{"compound": "manganese iron silicide MnFeSi", "space_group": "Pnma", "method": "r²SCAN", "atomic volume [Å³/atom]": 12}
{"compound": "Co-Pt compound Co3Pt", "space_group": "Pmmn", "method": "r²SCAN", "mass density [g/cm^3]": 12.87, "E_hull (compound itself excluded from the hull) [meV per atom]": 21, "cohesive energy [eV per atom]": 5.06, "Fermi-level density of states [per eV per atom]": 0.51}
{"compound": "Tl2Pt3SeS3", "space_group": "Pm", "method": "r²SCAN+rVV10", "magnetic moment [μB per atom]": 0.0}
{"compound": "lithium vanadium chloride LiVCl3", "space_group": "R3c", "method": "r²SCAN", "magnetic moment [μB per atom]": 0.6}